Crystal	Symmetry	System	Functional	Remark	Result
the reaction cyclo[C(CH2CH3)CH2CH2CH2CH2CH2]* → cyclo[C(CH2CH3)CH2CH2CH2CH2CH]* + H* on Ru(10-11)	-	-	r²SCAN+rVV10//rev-vdW-DF2	not checked against measurements	energy of reaction with all species adsorbed separately -0.81 eV
CF3 adsorbed on α-cristobalite SiO2(101) with 2.4 OSiMe3 and 2.4 OH per nm²	-	coverage 0.61 per nm², intact	rev-vdW-DF2//r²SCAN+rVV10	not checked against measurements; one of several forms of this termination; at best metastable, as a reacted form is lower in r2SCAN+rVV10	adsorption energy, negative when adsorption is favourable -0.21 eV
InGaZnO4	P2/m	Pt on Ga's site, Ga and Zn ordered in rows, charge +1, atom: Ga with 5 O at 1.89 to 2.19 Å, 3.2 Å from the defect	DFT (r2SCAN)	-	Ga Bader charge q (ground state) 1.91 e; change in Ga Bader charge relative to the perfect crystal -0.02 e
amorphous HfO₂ film surface with an areal OH density of 6.7/nm²	-	HfI4 adsorbed on a full inhibitor layer of acetic acid (bound by AcOH + OH* → C2H3O2* + H2O; 6.7 per nm²), 1.19 nm² cell	transition-state theory on ωB97M-V//r²SCAN+rVV10	not checked against measurements; one patch of a glass that a learned potential made; with estimated vibrations	k_B T² d ln k_des/dT for molecular desorption at 250 °C 1.80 eV; decadic logarithm of the molecular desorption rate constant in s⁻¹ at 150 °C -2.2; decadic logarithm of the molecular desorption rate constant in s⁻¹ at 250 °C 1.9; decadic logarithm of the molecular desorption rate constant in s⁻¹ at 350 °C 4.6